Q: What does DFT (PBEsol) give for a neutral vacancy on the Ca sublattice (V_Ca) in Ca2Rh3P (space group No. 166) (24-atom cell, from the pure elements)?
A: The energy of formation is 2.2 eV.

Task: estimate the DFT (LDA) result for a neutral vacancy on the Te sublattice (V_Te) (site 2 of 4) in InSbSTe2 (space group No. 1) (30-atom cell, from the pure elements) (remark: doubtful: it includes the strain energy of another functional's geometry).
Answer: energy of formation 1.2 eV

Q: What does DFT (PBEsol) give for a neutral vacancy on the Zr sublattice (V_Zr) (3-fold site) in Zr8N2O (space group No. 12) (33-atom cell, from the pure elements)?
A: The energy of formation is 4.4 eV.

Task: estimate the DFT (PBEsol) result for a neutral vacancy on the Rh sublattice (V_Rh) in BaPdRhGe2 (space group No. 119) (25-atom cell, from the pure elements).
Answer: energy of formation 1.5 eV

Task: estimate the DFT (PBEsol) result for a neutral V vacancy in V3CoGaSe8 (space group R3m) (26-atom cell, from the pure elements).
Answer: energy of formation 2.9 eV

Task: estimate the hybrid DFT (HSE06) result for a neutral Hf-on-Ti antisite (Hf_Ti) in HfTi2MoN4 (space group No. 164) (32-atom cell, from the pure elements) (remark: doubtful: it includes the strain energy of another functional's geometry).
Answer: energy of formation 0.4 eV

Q: What does rMS-RPBEl give for a neutral vacancy on the In sublattice (V_In) (next to 6 As) in In3PAs2 (space group No. 164) (24-atom cell, from the pure elements) (remark: doubtful: it includes the strain energy of another functional's geometry)?
A: The energy of formation is 1.8 eV.

Q: What does DFT (PBEsol) give for a neutral vacancy on the Ti sublattice (V_Ti) (site 3 of 5) in Ti12InSn3 (space group No. 47) (32-atom cell, from the pure elements)?
A: The energy of formation is 1.9 eV.

Q: What does PET-OMat-S (machine-learned potential) give for a neutral Ni-on-Au antisite (Ni_Au) in TbNi4Au (space group No. 216) (24-atom cell, from the pure elements)?
A: The energy of formation is 1.1 eV.

Task: estimate the DFT (r2SCAN) result for a neutral vacancy on the Cu sublattice (V_Cu) (next to 6 Co and 6 Cu) in RuCo3Cu2 (space group No. 38) (36-atom cell, from the pure elements) (remark: doubtful).
Answer: energy of formation 1.3 eV

Task: estimate the PET-OMAD-S (machine-learned potential) result for a neutral Au-on-Sn antisite (Au_Sn) in AgAu3Sn (space group No. 15) (30-atom cell, from the pure elements).
Answer: energy of formation 0.3 eV

Q: What does hybrid DFT (HSE06) give for a neutral Si interstitial (Si_i) in SnSi9 (space group No. 82) (30-atom cell, Sn-rich) (remark: doubtful: it includes the strain energy of another functional's geometry)?
A: The energy of formation is 4.4 eV.

Q: What does PET-OMAD-S (machine-learned potential) give for a neutral vacancy on the Si sublattice (V_Si) (next to 2 Ge, 1 Si and 1 Sn) in Sn5Ge2Si5 (space group No. 1) (24-atom cell, from the pure elements)?
A: The energy of formation is 1.1 eV.

Q: What does hybrid DFT (HSE06) give for a neutral Mg-on-Zn antisite (Mg_Zn) (site 2 of 7) in MgZn7S7Te (space group No. 1) (32-atom cell, from the pure elements)?
A: The energy of formation is -1.1 eV.

Q: What does DFT (LDA) give for a neutral vacancy on the Fe sublattice (V_Fe) in RuFeTe4 (space group No. 10) (24-atom cell, from the pure elements) (remark: doubtful: it includes the strain energy of another functional's geometry)?
A: The energy of formation is 1.1 eV.

Task: estimate the r²SCAN+rVV10 result for a neutral vacancy on the Mn sublattice (V_Mn) in NaMnSi2O6 (space group No. 15) (40-atom cell, from the pure elements).
Answer: energy of formation 7.0 eV

Q: What does DFT (PBEsol) give for a neutral O interstitial (O_i) in IrCo6Ni (space group No. 187) (24-atom cell, from the pure elements)?
A: The energy of formation is 0.5 eV.

Task: estimate the DFT (PBEsol) result for a neutral vacancy on the Cu sublattice (V_Cu) in YCuSi (space group No. 194) (24-atom cell, from the pure elements).
Answer: energy of formation 1.4 eV

Q: What does DFT (PBEsol) give for a neutral Ga-on-As antisite (Ga_As) in Ga2NAs (space group No. 160) (28-atom cell, from the pure elements)?
A: The energy of formation is 0.8 eV.

Task: estimate the r²SCAN+SOC result for a neutral Mo vacancy (site 2 of 2) in Nb2Mo3N5 (space group P-6m2) (40-atom cell, from the pure elements) (remark: doubtful: it includes the strain energy of another functional's geometry).
Answer: energy of formation 0.6 eV

Task: estimate the DFT (r2SCAN) result for a neutral Mg-on-W antisite (Mg_W) in MgWPd6 (space group No. 123) (32-atom cell, from the pure elements).
Answer: energy of formation -2.2 eV

Task: estimate the DFT (PBEsol) result for a neutral Mn-on-Al antisite (Mn_Al) in MnRuFeAl (space group No. 160) (32-atom cell, from the pure elements).
Answer: energy of formation 1.9 eV

Task: estimate the PET-MAD-S 1.6 (machine-learned potential) result for a neutral vacancy on the Se sublattice (V_Se) (site 5 of 8) in SnGe7Se8 (space group No. 6) (32-atom cell, from the pure elements) (remark: doubtful: it includes the strain energy of another functional's geometry).
Answer: energy of formation 2.5 eV

Q: What does DFT (PBEsol) give for a neutral vacancy on the B sublattice (V_B) (5-fold site) in YTaCo4B4 (space group No. 123) (40-atom cell, from the pure elements)?
A: The energy of formation is 3.3 eV.

Task: estimate the DFT (PBEsol) result for a neutral vacancy on the Ge sublattice (V_Ge) (site 5 of 15) in SnGe15 (space group No. 160) (48-atom cell, Sn-rich) (remark: doubtful).
Answer: energy of formation 2.1 eV

Q: What does SOGGA give for a neutral Ni vacancy (site 3 of 4) in Ni9InSn2 (space group P4/mmm) (48-atom cell, from the pure elements) (remark: doubtful: it includes the strain energy of another functional's geometry)?
A: The energy of formation is 1.3 eV.

Task: estimate the hybrid DFT (HSE06) result for a neutral Se vacancy in La2AsSe (space group Pmmn) (32-atom cell, from the pure elements) (remark: doubtful: it includes the strain energy of another functional's geometry).
Answer: energy of formation 4.9 eV

Task: estimate the r²SCAN+D3(BJ) result for a neutral N interstitial (N_i) in Y4GaN3 (space group No. 194) (48-atom cell, from the pure elements).
Answer: energy of formation -0.2 eV

Task: estimate the r²SCAN+SOC result for a neutral vacancy on the Ir sublattice (v_Ir) in VWIr2 (space group No. 123) (32-atom cell, from the pure elements).
Answer: energy of formation 3.6 eV

Q: What does r²SCAN+SOC give for a neutral vacancy on the Ge sublattice (V_Ge) (site 2 of 7) in Ge7SiC4 (space group No. 156) (36-atom cell, from the pure elements) (remark: doubtful: it includes the strain energy of another functional's geometry)?
A: The energy of formation is -1.7 eV.

Task: estimate the DFT (r2SCAN) result for a neutral vacancy on the Ba sublattice (V_Ba) (next to 8 Ba, 3 Ga and 4 Ge) in Ba4Ga3Ge (space group No. 25) (32-atom cell, from the pure elements).
Answer: energy of formation 2.1 eV

Task: estimate the optPBE-vdW result for a neutral vacancy on the Y sublattice (V_Y) in Y2ScGa9 (space group No. 123) (48-atom cell, from the pure elements) (remark: doubtful: it includes the strain energy of another functional's geometry).
Answer: energy of formation 2.5 eV